First-principles data

Task: estimate the r²SCAN result for ThIr2Si2 [P4/nmm].
Answer: V/N 17.3 Å³ per atom

Q: What does r²SCAN+U give for SrMnOF4 [Imma]?
A: The V/N is 13.1 Å³ per atom.

Task: estimate the r²SCAN result for ZrTa3O6 [R-3].
Answer: V/N 14.0 Å³ per atom

Task: estimate the r²SCAN result for BaReO3Cl3 [P21].
Answer: V/N 22.6 Å³ per atom

Task: estimate the r²SCAN result for ZnBe2MoN4 [Pc].
Answer: V/N 9.8 Å³ per atom

Task: estimate the GGA-PBE result for Sc2Ti4Cu3 [I4/mmm].
Answer: V/N 16.8 Å³ per atom

Task: estimate the r²SCAN result for Mg2C3 [C2/m].
Answer: V/N 10.8 Å³ per atom

Q: What does GGA-PBE give for EuMgSc2O5 [Cmcm]?
A: The V/N is 12.1 Å³ per atom.

Task: estimate the r²SCAN result for Lu2Co15Cu2 [C2/m].
Answer: V/N 12.4 Å³ per atom

Q: What does r²SCAN give for Cs2TlScF6 [P21/c]?
A: The V/N is 20.5 Å³ per atom.

Task: estimate the r²SCAN+rVV10 result for Hg4OF2 [Fdd2].
Answer: V/N 19.4 Å³ per atom

Q: What does r²SCAN+rVV10 give for CsNa2BP2 [Cm]?
A: The V/N is 28.4 Å³ per atom.

Q: What does rev-vdW-DF2 give for MgCl2·H2O [P21]?
A: The V/N is 15.1 Å³ per atom.

Task: estimate the r²SCAN result for NaHP2O6 [Cc].
Answer: V/N 13.1 Å³ per atom

Q: What does r²SCAN give for Mo6Ir [R-3]?
A: The V/N is 15.4 Å³ per atom.

Q: What does r²SCAN+U give for K3NiF6 [C2/m]?
A: The V/N is 15.8 Å³ per atom.